Calculations on Sc10As3Se3 (P-62m) with MS-PBEl yield a DOS within ~0.4 eV of EF of 0.666 states/eV per atom. Calculations on a neutral Sc-on-Pd antisite (site 3 of 3) in Ba2ScPd4Sn3 (P-4m2) (30-atom cell) with mTASK yield a DOS within ~0.4 eV of EF of 0.503 states/eV per atom.